Q: What does r2SCAN+rVV10 give for C₅H₁₀ClNO [P2₁2₁2₁]?
A: The first-neighbor distance r(H–O) is 1.05 Å, the first-neighbor distance r(C–H) is 1.09 Å, the first-neighbor distance r(C–O) is 1.29 Å, the first-neighbor distance r(C–N) is 1.30 Å and the first-neighbor distance r(H–Cl) is 1.78 Å.

Q: What does DFT-r2SCAN give for IrTa₂Ti [P4₂/mmc]?
A: The first-neighbor distance r(Ti–Ti) is 2.54 Å, the first-neighbor distance r(Ta–Ta) is 2.55 Å and the first-neighbor distance r(Ta–Ir) is 2.84 Å.

Task: estimate the DFT-r2SCAN result for Zn₅CuSc₂ [Cmcm].
Answer: first-neighbor distance r(Cu–Zn) 2.36 Å, first-neighbor distance r(Zn–Zn) 2.45 Å and first-neighbor distance r(Sc–Zn) 2.86 Å

Task: estimate the DFT-r2SCAN result for Cu7GaSi2 [I4/mmm].
Answer: first-neighbor distance r(Cu–Si) 2.35 Å, first-neighbor distance r(Cu–Cu) 2.53 Å and first-neighbor distance r(Cu–Ga) 2.53 Å

Q: What does r2SCAN+rVV10 give for SbI3Br2Cl6 [P-1]?
A: The first-neighbor distance r(Sb–Cl) is 2.36 Å, the first-neighbor distance r(I–Br) is 2.51 Å and the first-neighbor distance r(I–I) is 2.92 Å.

Q: What does DFT-r2SCAN give for AgPd₉Cr₂ [P4/mmm]?
A: The first-neighbor distance r(Cr–Pd) is 2.72 Å, the first-neighbor distance r(Pd–Pd) is 2.74 Å and the first-neighbor distance r(Pd–Ag) is 2.77 Å.

Task: estimate the r2SCAN+rVV10 result for Rb₂C₆O₄Br₂·2H₂O [P2₁/c].
Answer: first-neighbor distance r(H–O) 0.97 Å, first-neighbor distance r(C–O) 1.25 Å, first-neighbor distance r(C–C) 1.40 Å, first-neighbor distance r(C–Br) 1.90 Å and first-neighbor distance r(Rb–O) 2.82 Å

Q: What does DFT-r2SCAN give for Au₂Pd₆Mg [C2/m]?
A: The first-neighbor distance r(Pd–Pd) is 2.78 Å, the first-neighbor distance r(Mg–Pd) is 2.79 Å and the first-neighbor distance r(Pd–Au) is 2.79 Å.